compound  case  theory  remark  electron affinity (EA) based on the bulk conduction band edge, averaged over the top and bottom surfaces [eV]
free-standing (001) slab of monoclinic (P21/c) HfO2 with 2 cation layers  with 2 H2O taken up on each face per 26 Å² cell  r²SCAN+rVV10  not checked against measurements; sensitive to the arrangement of H; the k-mesh can miss a band edge  1.74